GeSi₂ [Fmmm], Ga(Ge) (next to 2 Ge and 2 Si), sublattice concentration 1/12
functional: vdW-DF2
calculated energy of the lowest unoccupied state relative to the highest occupied state: 0.000 eV